{"formula": "wurtzite AlN", "case": "N(i)–H(i) center, charge 0, C1 symmetry, local vibrational mode: the 3rd highest of 4, mainly a stretch of N-N", "xc": "HSE06 at r2SCAN's lattice", "vibrational frequency in the harmonic approximation [1/cm]": 1166}
{"formula": "α-cristobalite SiO2(101) with 4.9 NH2 per nm²", "case": "band of the antisymmetric Hf-Cl stretch of Cl bonded to Hf (one mode per cell) at the reacting site after the step N-H* + HfCl4 → N-HfCl3* + HCl, 1.6 nm² cell", "xc": "HSE06-D3(BJ)", "remark": "such values missed their lab check in r2SCAN+rVV10; one of several forms of this termination; the product may have lower forms; less sure, as it couples to atoms that were held", "vibrational frequency in the harmonic approximation [1/cm]": 315}